DFT results

We ran HSE06@PBE on the (10-10) aluminum nitride surface (5.4 Å film) and found that its ionization potential is 6.56 eV. In experiments on AlN (P63mc), the ionisation energy is 9.5 eV (air-exposed epitaxial film, unchanged after sputter and anneal, synchrotron ARUPS). When a (111) film of RuGe2 (about 14 Å thick) is calculated with DFT (PBE), the near-Fermi-level density of states (DOS, window half-width ≈ 0.2 eV) is 0.655 states/eV per atom. We ran DFT (PBE) on a neutral O vacancy (site 2 of 3) in MgZn5O6 (P31m) (36-atom cell) and found that its average outward relaxation of the first-neighbor shell around the defect is -0.186 Å and its maximum host-atom displacement Δr_max is 0.214 Å. When the (110) MgIn surface (P4/mmm, No. 123) (14.0 Å film) is calculated with DFT (PBE), the near-Fermi-level density of states (DOS, window half-width ≈ 0.2 eV) is 0.467 states/eV per atom.